Simulation summary

Task: estimate the r2SCAN result for HfTaSe₄ (space group Pm).
Answer: K_0 31 GPa

In the lab, CaWO4 (I41/a) shows a bulk modulus of 80.54 GPa (tetragonal, 293 K, adiabatic, Hill average of single-crystal elastic constants).
Task: estimate the r2SCAN+rVV10 result for CaWO4 (space group I41/a).
Answer: K_0 90 GPa

Q: What does r2SCAN give for ordered ScSe₀.₅S₀.₅ (space group R3m)?
A: The K_0 is 97 GPa.

Task: estimate the r2SCAN+rVV10 result for Sc₅Sb₂ (space group Cmcm).
Answer: K_0 75 GPa

Task: estimate the r2SCAN+rVV10 result for PdCd₈In₁₅Ge₈As₃₂ (space group I-4).
Answer: K_0 62 GPa

Task: estimate the r2SCAN result for TiRu₃O₈ (space group Immm).
Answer: K_0 255 GPa

Experimentally, NbIr (P4/mmm) has a bulk modulus of 301 GPa (CuAu type).
Task: estimate the r2SCAN+rVV10 result for CuAu-type NbIr.
Answer: K_0 283 GPa

Q: What does r2SCAN give for BaOsGa3 (space group Pm-3m)?
A: The K_0 is 91 GPa.

Q: What does r2SCAN give for CsSr₂Nb₃O₁₀ (space group P4/mmm)?
A: The K_0 is 97 GPa.

Q: What does r2SCAN give for Co₁₅B₁₆As (space group Cm)?
A: The K_0 is 282 GPa.

Task: estimate the r2SCAN+rVV10 result for Ti₅Bi (space group P2₁/m).
Answer: K_0 107 GPa

Task: estimate the r2SCAN+rVV10 result for Cs₃Au₃Bi₂ (space group R-3m).
Answer: K_0 19 GPa

Task: estimate the r2SCAN result for Y16TiMo15O48 (space group P-1).
Answer: K_0 191 GPa

Q: What does r2SCAN give for Ti₄CrBi₂ (space group I4/mcm)?
A: The K_0 is 72 GPa.

Q: What does r2SCAN give for Na₂BaSi₄ (space group Ima2)?
A: The K_0 is 29 GPa.

Task: estimate the r2SCAN+rVV10 result for pyrochlore iridate Y₂Ir₂O₇.
Answer: K_0 223 GPa